First-principles data

r2SCAN+rVV10 gives AgO3Te (P21/m, No. 11) a volume of 13.6 Å³ per atom. r2SCAN meta-GGA gives In2Po4Ra (I422, No. 97) a volume of 42.7 Å³ per atom.